{"formula": "HfO2", "sg": "Pca21", "case": "W on Hf's site, net spin 0 μB at charge +2 and 1 μB at charge +1", "xc": "HSE06", "remark": "such values missed their lab check", "relaxation energy (charge +2, from the geometry of charge +1) [eV]": 0.97, "Huang Rhys factor (charge +2, from the geometry of charge +1)": 21, "effective phonon energy (charge +2, along the +2/+1 configuration coordinate) [meV]": 38, "relaxation energy (charge +1, from the geometry of charge +2) [eV]": 0.98, "Huang Rhys factor (charge +1, from the geometry of charge +2)": 22, "effective phonon energy (charge +1, along the +2/+1 configuration coordinate) [meV]": 37}